Compound & Symmetry & Theory & Result \\
\hline
Li$_2$SnF$_6$ & P$\bar{3}$1m & r2SCAN & formation energy from the elements -3.01 eV atom⁻¹ \\
Sn2SiC & P3m1 & PBEsol & lowest q = 0 optical phonon frequency ν$_{opt}$ (minus sign if imaginary) -26.87 cm-1 \\
YScGa & P4/nmm & PBEsol & formation energy from the elements -0.48 eV atom⁻¹ \\
Cd6S2Te3Se & Cm & PBEsol & lowest q = 0 optical phonon frequency ν$_{opt}$ (minus sign if imaginary) 23.94 cm-1 \\